| compound | system | method | remark | initial-state chemical shift of the In 1s binding energy from its mean in the defect-free film [eV] | change in the atom's initial-state In 1s binding energy on introducing the defect [eV] |
|---|---|---|---|---|---|
| amorphous InGaZnO4 of low density (5.53 g/cm³) | In atom (bonded to 5 O; 3.73 Å from the defect) at an O vacancy holding one H (charge -1; as H on metal; the missing O was bonded to 1 In, 1 Ga and 1 Zn; nearest metals Ga at 1.8 Å, Zn at 1.9 Å, In at 2.6 Å, Ga at 2.8 Å and Ga at 3.4 Å) | DFT (r2SCAN) | not checked against measurements; a learned potential made the glass; metals trap two of the electrons, and in HSE06 such forms are almost never as stable as charge +1; without the cell's charged background, about 0.2 eV higher per unit of positive charge; with the core hole its sign may differ | 0.14 | 0.25 |
| amorphous 4:2:3 indium-gallium-zinc oxide | In atom (neighbours O at 2.05, 2.07, 2.13 and 2.14 Å; H at 2.00 Å; nearest metal In at 3.30 Å; 2.0 Å from the defect) at interstitial H (charge -1; as H on metal; nearest metals In at 2.0 Å, In at 2.0 Å, In at 2.3 Å, Zn at 3.0 Å and Zn at 3.0 Å) | DFT (r2SCAN) | not checked against measurements; a learned potential made the glass; usually not the lowest form at this charge; includes a lasting rearrangement of the glass; without the cell's charged background, about 0.2 eV higher per unit of positive charge; with the core hole its sign may differ | 0.01 | -0.31 |